Simulation summary

Crystal; Space group; Theory; Re(ε) at 633 nm; Absorptive part ε2 of the complex permittivity for 633 nm light
Nb3S; I-42m; r2SCAN; -0.94; 34
LaPt5Sb; R-3; r2SCAN; 2.0; 28